## pristine Ir(111), P atom (bonded to 3 Cl, and to Ir of the surface) of intact adsorbed PCl3, 0.98 nm⁻² coverage
PBEsol ΔSCF on r²SCAN+rVV10 geometries results
remark: its lab check passed, but had no case like this; at best metastable, as a reacted form is lower
EB(P 2p3/2) (EF = 0, calibrated to one experimental line): 132.24 eV